{"compound": "hafnium tantalum niobium carbide (Hf2TaNb3C6)", "space_group": "P-3m1, #164", "system": "neutral Nb monovacancy (site 1 of 2), 36-atom supercell, referenced to the pure elements", "method": "r²SCAN", "E_f [eV]": 5.91}